{"formula": "germanium(IV) selenide (GeSe2)", "sg": "Pa-3, #205", "xc": "DFT-HSE06", "remark": "doubtful", "theoretical band gap [eV]": 0.39, "lab value": "GeSe2 (amorphous): optical gap = 2.24 eV (298 K, approximate)"}
{"formula": "Sc2SnP", "sg": "Cmcm", "xc": "DFT-r2SCAN", "formation energy [eV/atom]": -1.14}
{"formula": "15R-carborundum", "sg": "R3m, #160", "case": "(11-20) plane strained biaxially by +1.6%, remaining dimensions unchanged", "xc": "r²SCAN+D3(BJ)", "energy relative to the unstrained cell [meV/atom]": 9.696, "mean in-plane stress, positive in tension [GPa]": 9.195}
{"formula": "Fe6Co2NiSi3", "sg": "Imm2, #44", "xc": "DFT-PBEsol", "bulk modulus [GPa]": 231}
{"formula": "LaTi2Ir3", "sg": "P4/mmm", "xc": "DFT-HSE06", "formation energy [eV/atom]": -0.95}
{"formula": "ordered Ge0.125Si0.875", "sg": "Amm2, #38", "xc": "PET-OMAD-S (machine-learned potential)", "volume [Å³/atom]": 20.3}
{"formula": "ordered Hf0.5Ti0.5SiC2", "sg": "P3m1, #156", "xc": "MS0", "mean electron effective mass [m_e]": 0.64}
{"formula": "BaMgAu2", "sg": "R-3m", "xc": "DFT-HSE06", "remark": "without LO-TO splitting", "highest zone-center phonon frequency [cm-1]": 241}